Computed values

InGaZnO₄ (amorphous, low density, 5.53 g/cm³), Zn atom (bonded to 4 O at 1.85 to 2.12 Å), quenched sample no. 4, free of defects
functional: LAK on r2SCAN geometries
remark: such values missed their lab check; a learned potential made the glass
⁶⁷Zn NQCC (C_Q): 29.8 MHz